{"formula": "CrNbO4", "sg": "C2/m", "xc": "r2SCAN+U", "mass-specific isochoric heat capacity at 298 K [J/g·K]": 0.519}
{"formula": "melilite-type Ge2OS6Sr2Zn", "xc": "DFT (r2SCAN)", "mass-specific isochoric heat capacity at 298 K [J/g·K]": 0.446}
{"formula": "Pt4Sb4Ti3", "sg": "#121", "xc": "DFT (r2SCAN)", "mass-specific isochoric heat capacity at 298 K [J/g·K]": 0.183}
{"formula": "Bi2KNa2Rb3", "sg": "#156", "xc": "r2SCAN+rVV10", "mass-specific isochoric heat capacity at 298 K [J/g·K]": 0.259}
{"formula": "ordered ZnTe0.125Se0.875", "sg": "#216", "xc": "DFT (r2SCAN)", "mass-specific isochoric heat capacity at 298 K [J/g·K]": 0.315}
{"formula": "BaO5Sm2Zn", "sg": "#62", "xc": "DFT (r2SCAN)", "mass-specific isochoric heat capacity at 298 K [J/g·K]": 0.327}